First-principles data

Formula; System; Method; Remark; Inter-sample standard deviation of the defect formation energy at its most stable site, charge +1 [eV]; Standard deviation across samples of the formation energy at the most stable site in charge state -1 (hydride only for charge -1) [eV]
interstitial H in amorphous In-Mg oxide (In:Mg = 5:1); Fermi level at the conduction band minimum, against ½H2; hybrid DFT (HSE06); "a learned potential made the glass; not checked against measurements"; 0.17; 0.13